First-principles data

Within r2SCAN+rVV10, an O atom (in C5HCuF6O2; bonded to C and Cu; one of 2 alike) of the adsorbed product of the step Si-H* + Cu(hfac)2 → Si-Cu(hfac)* + Hhfac on (2×1)-reconstructed Si(100) surface with each dimer atom capped by one H (surface coverage 0.85 nm⁻²) (remark: the product may have lower forms) is found to have a bond length O-C of 1.26 Å, a bond length O-Cu of 1.97 Å and a height above the adsorbate-free surface's top heavy atom of 2.6 Å.